We ran DFT-HSE06 on a neutral He interstitial (He_i) in Ta4NiAl (space group P4/mcc, No. 124) (calculated in a cell of 24 atoms) and found that its average DOS within approximately ±0.4 eV of the Fermi level is 0.467 states/eV per atom.

We ran r²SCAN+SOC on a substitutional Ta impurity at the Nb site (Ta_Nb) in NbRu2Ni (space group P4/mmm, No. 123) (1 out of 8) and found that its average DOS within approximately ±0.4 eV of the Fermi level is 0.778 states/eV per atom.

When a substitutional Os impurity at the Ru site (Os_Ru) in skutterudite BaRu4Sb12 (1 out of 8) is calculated with DFT-HSE06, the average DOS within approximately ±0.4 eV of the Fermi level is 0.498 states/eV per atom.

We ran DFT-HSE06 on a substitutional Bi impurity at the Ta site (Bi_Ta) in TaWN2 (space group Cmc21, No. 36) (1 out of 8) (remark: doubtful: the cell isn't fully relaxed) and found that its average DOS within approximately ±0.4 eV of the Fermi level is 0.294 states/eV per atom.

When a neutral Te vacancy in NiCuTe (space group F-43m) (24-atom cell) is calculated with DFT-PBEsol, the average DOS within approximately ±0.4 eV of the Fermi level is 0.549 states/eV per atom.

We ran HISS on a substitutional Lu impurity at the Y site (Lu_Y) in MgY2Cu2 (space group P4/mbm, No. 127) (Lu doping level: 25%) and found that its average DOS within approximately ±0.4 eV of the Fermi level is 0.694 states/eV per atom.

When a substitutional Zn impurity at the Al site (Zn_Al) in Sr3TiAl2O9 (space group P-3m1, No. 164) (1 out of 6) is calculated with DFT-PBEsol, the average DOS within approximately ±0.4 eV of the Fermi level is 0.600 states/eV per atom.

When a substitutional Au impurity at the Pt site (Au_Pt) in VRuFePt (space group Pmmm, No. 47) (1 out of 8) is calculated with r²SCAN+rVV10 (remark: doubtful), the average DOS within approximately ±0.4 eV of the Fermi level is 0.699 states/eV per atom, the DOS spin polarization near E_F is -47.07 %, the total magnetization of the cell is 19.35 μ_B and the maximum spin magnetic moment on a single atom is 3.137 μ_B.

We ran r²SCAN+rVV10 on Pb substituting for Sn in RuCuSn4 (space group Fmmm) (1 in 16) and found that its average DOS within approximately ±0.4 eV of the Fermi level is 0.369 states/eV per atom.

When NaIrPb2O6 (space group R3, No. 146) is calculated with DFT-r2SCAN, the average DOS within approximately ±0.4 eV of the Fermi level is 0.382 states/eV per atom.

We ran DFT-r2SCAN on a substitutional Mn impurity at the Ta site (Mn_Ta) in C14 TaCo2 (space group P63/mmc, No. 194) (1 out of 12) and found that its average DOS within approximately ±0.4 eV of the Fermi level is 1.157 states/eV per atom, its DOS spin polarization near E_F is -17.99 %, its total magnetization of the cell is 41.21 μ_B and its maximum spin magnetic moment on a single atom is 3.664 μ_B.

We ran DFT-r2SCAN on Zr4Ag3AuZn8 (space group Imm2, No. 44) and found that its average DOS within approximately ±0.4 eV of the Fermi level is 0.465 states/eV per atom and its energy of mixing ΔE_mix (reference states: ZrAuZn2 and ZrAgZn2, both in space group Cmcm) is 1.482 meV atom⁻¹.

We ran HSEsol on CsCu4Se3 (space group P4/mmm) and found that its average DOS within approximately ±0.4 eV of the Fermi level is 0.335 states/eV per atom.

When SrYMg4Pt2 (space group Pm, No. 6) is calculated with optPBE-vdW, the average DOS within approximately ±0.4 eV of the Fermi level is 0.558 states/eV per atom.

We ran r²SCAN+rVV10 on the neutral Sc vacancy (V_Sc) in ScMnRh6 (space group Pmmm, No. 47) (calculated in a cell of 32 atoms) and found that its average DOS within approximately ±0.4 eV of the Fermi level is 1.056 states/eV per atom, its total magnetization of the cell is 0.001 μ_B and its maximum spin magnetic moment on a single atom is 3.873 μ_B.

We ran DFT-r2SCAN on a neutral Zr interstitial in Zr5In3 (space group P63/mcm) (32-atom cell) and found that its average DOS within approximately ±0.4 eV of the Fermi level is 0.939 states/eV per atom.

When Li substituting for Au in NbAu2 (space group Cmcm) (1 in 24) is calculated with DFT-r2SCAN, the average DOS within approximately ±0.4 eV of the Fermi level is 0.554 states/eV per atom.

We ran DFT (LDA) on Si substituting for As in AsP3 (space group R3m) (1 in 16) and found that its average DOS within approximately ±0.4 eV of the Fermi level is 0.173 states/eV per atom.

When the neutral Pd vacancy (V_Pd) (site 1 of 3) in Ca2Pd3AuSi4 (space group P-4m2, No. 115) (calculated in a cell of 40 atoms) is calculated with HISS, the average DOS within approximately ±0.4 eV of the Fermi level is 0.360 states/eV per atom.

When the neutral Pt vacancy (V_Pt) (site 3 of 3) in Ca2Pt4CuGe3 (space group P-4m2, No. 115) (calculated in a cell of 30 atoms) is calculated with r²SCAN+SOC, the average DOS within approximately ±0.4 eV of the Fermi level is 0.461 states/eV per atom.

We ran DFT-HSE06 on a substitutional As impurity at the Si site (As_Si) (site 4 of 11) in Si11C (space group P3m1, No. 156) (As doping level: 9.09%) and found that its average DOS within approximately ±0.4 eV of the Fermi level is 0.242 states/eV per atom.

We ran SOGGA on a substitutional Sb impurity at the Zr site (Sb_Zr) in AlB2-type ZrB2 (1 out of 8) and found that its average DOS within approximately ±0.4 eV of the Fermi level is 0.162 states/eV per atom.

We ran DFT-r2SCAN on Ir7Si (space group Fm-3m, No. 225) and found that its average DOS within approximately ±0.4 eV of the Fermi level is 0.744 states/eV per atom.

When Ca2Pt3AuGe4 (space group P-4m2) is calculated with HSEsol, the average DOS within approximately ±0.4 eV of the Fermi level is 0.332 states/eV per atom.

When a neutral Au vacancy (next to 10 Au) in SrAu11Cu (space group P-1) (26-atom cell) is calculated with DFT-PBEsol, the average DOS within approximately ±0.4 eV of the Fermi level is 0.277 states/eV per atom.

When a substitutional Rh impurity at the Ir site (Rh_Ir) in L10 VIr (space group P4/mmm, No. 123) (1 out of 16) is calculated with DFT-HSE06 (remark: doubtful: the cells may differ in a second way, such as a distortion that only some of them made, so their differences needn't come from the stated change), the average DOS within approximately ±0.4 eV of the Fermi level is 0.595 states/eV per atom.

We ran BEEF-vdW on neutral La on the Rh site (La_Rh) in La2Rh3Zn (space group R-3m, No. 166) (calculated in a cell of 24 atoms) and found that its average DOS within approximately ±0.4 eV of the Fermi level is 0.588 states/eV per atom.

We ran DFT-PBEsol on a neutral Pd-on-Ni antisite (site 3 of 3) in PdNi3Se6 (space group R3) (30-atom cell) and found that its average DOS within approximately ±0.4 eV of the Fermi level is 0.558 states/eV per atom.

When a substitutional Li impurity at the Ga site (Li_Ga) (site 2 of 3) in Ba2In3Ga4Sn (space group C222, No. 21) (1 out of 12) is calculated with DFT-r2SCAN, the average DOS within approximately ±0.4 eV of the Fermi level is 0.299 states/eV per atom.

We ran DFT-r2SCAN on neutral Cr on the Au site (Cr_Au) (site 2 of 3) in CrAu3 (space group I4/mmm, No. 139) (calculated in a cell of 32 atoms) and found that its average DOS within approximately ±0.4 eV of the Fermi level is 0.304 states/eV per atom, its DOS spin polarization near E_F is 0.79 %, its total magnetization of the cell is 4.492 μ_B and its maximum spin magnetic moment on a single atom is 3.975 μ_B.

We ran DFT-PBEsol on FePt4 (space group I4/m, No. 87) and found that its average DOS within approximately ±0.4 eV of the Fermi level is 1.158 states/eV per atom, its DOS spin polarization near E_F is -13.10 %, its Hill-averaged shear modulus G_H is 86.07 GPa, its VRH-averaged elastic modulus E is 232.5 GPa, its elastic stiffness c11 is 359.4 GPa and its elastic stiffness c12 is 197.0 GPa.

We ran r²SCAN+rVV10 on a substitutional Cu impurity at the Co site (Cu_Co) in NbRuCo4 (space group F-43m, No. 216) (1 out of 16) and found that its average DOS within approximately ±0.4 eV of the Fermi level is 0.941 states/eV per atom, its DOS spin polarization near E_F is -48.51 %, its total magnetization of the cell is 28.52 μ_B and its maximum spin magnetic moment on a single atom is 1.886 μ_B.